DFT results

Q: What does MACE-MPA-0 (machine-learned potential) give for AlHfMg2 (space group P4/mmm)?
A: The second-order elastic constant C44 is 68.29 GPa and the νH is 0.208.

Task: estimate the MACE-MPA-0 (machine-learned potential) result for Ta7Pt6 (space group R-3m).
Answer: second-order elastic constant C44 53.01 GPa, νH 0.345, isotropic aggregate VP 4.287 km s⁻¹, transverse sound velocity vt of the polycrystalline aggregate 2.088 km s⁻¹ and ΘD (elastic) 272.7 K